formula & symmetry & system & theory & result \\
\hline
platinum nickel silicide PtNiSi & P6$_{3}$/mmc & external pressure of 10 GPa & GGA-PBE & density of states at the Fermi level 0.512 states/eV per atom \\
Al$_{3}$Ga$_{2}$N$_{3}$Sb$_{2}$ & R3m & - & GGA-PBE & density 4.881 g/cm³; mean distance to the nearest neighbour 2.113 Å; lattice constant a 3.137 Å; lattice constant c 60.58 Å; mean distance from the N site to its 4 nearest neighbours 1.936 Å \\